DFT results

Within PBEsol at r2SCAN's lattice, a Be_Ga center in GaP (defect charge -1, local symmetry Td) is found to have an average Be–P bond length (4 bonds of the defect Be, 64-site supercell, single k-point) of 2.206 Å.